DFT results

HfTaVN [P4/nmm] by DFT-r2SCAN → magnetic moment 0.00 Bohr magnetons per atom
Th2Fe3B6 [Cmmm] by DFT-r2SCAN → cell volume per atom 11.6 Å^3/atom